At the HSE06 level, amorphous Te-Se-Sb-Ge (25.6 at.% Se, 15 at.% Sb and 5 at.% Ge, balance Te) (remark: a learned potential made the glass) shows a theoretical band gap excluding tail states of 1.322 eV.
At the HSE06 level, amorphous Se-Ge-Te-Sb (30 at.% Ge, 29.3 at.% Te and 9 at.% Sb, balance Se) (remark: a learned potential made the glass) shows a theoretical band gap excluding tail states of 1.629 eV.